Computed values

Formula; Space group; Functional; Remark; Result
monoclinic Ba2W2N5; C2/m; DFT (r2SCAN); -; "absorption of a small sphere in water (400 to 700 nm) 6.3 μm²/μm³; absorption of a small sphere in water (700 to 1350 nm) 3.0 μm²/μm³"
Cr4Al3; I4/mmm; DFT (r2SCAN); -; "permittivity at 633 nm (ε1) 15; permittivity at 633 nm (ε2) 27"
Ti2Zn2GaAl; P-6m2; DFT (r2SCAN); -; "unscreened plasma energy of free electrons 2.78 eV; least unscreened plasma energy over polarisations 2.09 eV; lowest plasmon 15.78 eV; sunlight absorbed by an opaque piece 49 %; daylight through a 10 nm film 33 %; width of hyperbolic range 0.00 eV"
monoclinic K2MnIn2O6; C2/m; hybrid DFT (HSE06); -; theoretical band gap 3.8 eV
orthorhombic MnSnCl4; Pmn21; r2SCAN+U+rVV10; -; "electron mass within layers 0.51 m_e; electron density of states mass 0.53 m_e; effective density of conduction states at 300 K 9.6e+18 per cm³; distance to the next conduction band of its spin 0.53 eV; hole mass 2.8 m_e; hole mass within layers 2.2 m_e"
Na3Y3PtO8; R-3m; DFT (r2SCAN); -; "electron density of states mass 1.9 m_e; effective density of conduction states at 300 K 6.3e+19 per cm³; distance to the next conduction band 0.80 eV; hole mass 3.0 m_e; hole density of states mass 8.6 m_e; effective density of valence states at 300 K 6.4e+20 per cm³"
paranatrolite (Na2Al2Si3O10·3H2O); -; DFT (r2SCAN); -; elastic constant (C46) -6.3 GPa
tetragonal Nb4SiSb2; I4/mcm; DFT (r2SCAN); -; "field gradient Vzz (Nb) 4.05 ×10²¹ V/m²; field gradient's asymmetry (Nb) 0.80; quadrupole coupling size (Nb) 31.3 MHz; highest NQR line (Nb) 4.94 MHz; field gradient Vzz (Si) 3.35 ×10²¹ V/m²; field gradient's asymmetry (Si) 0.00"
monoclinic Ba2SnTe5; Cm; r2SCAN+rVV10; -; energy of formation -1.1 eV per atom
triclinic Ac2CuOsO8; P-1; hybrid DFT (HSE06); -; sizes of the largest moments within atomic spheres (Cu) 0.62 μB
tetragonal HgCdSe2; P-4m2; r2SCAN with spin–orbit coupling; -; "valence spin splitting 5 meV; conduction spin splitting 5 meV; conduction spin splitting coefficient α 0.94 eV Å"
tetragonal LaRhPdGe2; P4/nmm; DFT (r2SCAN); metallic, and in good metals electrons carry most of the heat; "bulk over shear modulus 4.01; longitudinal sound speed 4.47 km/s; transverse sound speed 1.93 km/s; mean sound speed 2.18 km/s; Debye temperature 243 K; minimum lattice thermal conductivity 0.65 W/(m K)"